formula & space group & case & method & e²qQ/h for ¹¹B [MHz] & asymmetry parameter η & spin density integrated over the atom's Voronoi cell [electrons] & spin-up minus spin-down s occupation in the atom's PAW sphere [electrons] & PAW-sphere p spin population of the atom [electrons] \\
\hline
BN & F-43m & O on N's site next to a vacancy of B, charge -1, spin 1/2, about Cs symmetry, nucleus: B with 4 N at 1.52 to 1.59 Å, 1.52 Å from the atom with the most spin, mean of 2 alike & HSE06 & -0.46 & 0.82 & -0.005 & -0.004 & -0.011 \\